{"formula": "monoclinic HfO2(-111) fluorinated to 18.3 F atoms/nm²", "case": "surface F atom (bonded to 2 Hf; 2.6 Å below the adsorbate-free surface's top heavy atom; one of 3 alike) beside intact adsorbed Sn(NMe2)4, coverage 0.76 per nm²", "xc": "r2SCAN ΔSCF on r2SCAN+rVV10 geometries", "remark": "its lab check passed, but had no case like this; the surface is metastable, as it has a lower form; a bond of the surface opens", "F 1s core-level binding energy (CLBE, from the surface's pre-adsorption vacuum level, aligned to one measured peak) [eV]": 692.49}
{"formula": "F-terminated Si(111) (one F per top-layer Si atom)", "case": "surface F atom (bonded to Zr of the adsorbate; 0.1 Å above the adsorbate-free surface's top heavy atom) beside reacted ZrCl4 (split into Cl3FZr (with F from the slab, on F) and Cl (on Si)), coverage 0.87 per nm²", "xc": "HSE06 ΔSCF on r2SCAN+rVV10 geometries", "remark": "its lab check passed, but had no case like this; an idealized termination; other products may be lower", "F 1s core-level binding energy (CLBE, from the surface's pre-adsorption vacuum level, aligned to one measured peak) [eV]": 691.07}